A (110)-oriented film of Rh$_4$Ir (roughly 8 Å in thickness, corresponding to a {210} face of the cubic parent) was studied in GGA-PBEsol, where its calculated bandgap equals 0.00 eV.
A (110)-oriented surface of AgCs$_5$Br$_4$ [I4/mmm] (3.6 Å thick film) was studied in r²SCAN, where its calculated bandgap equals 2.65 eV.